Formula  Symmetry  Functional  N(E) within ~0.4 eV of E$_F$ [states/eV per atom]
SnAuPd$_6$  P$\bar{6}$m2, hexagonal  PBEsol  0.966